First-principles data

At the SOGGA level, the (010) surface of Fe5PtPdNi3 (Amm2, No. 38) (5.4 Å slab) shows a total magnetic moment per atom of 1.76 μ_B/atom.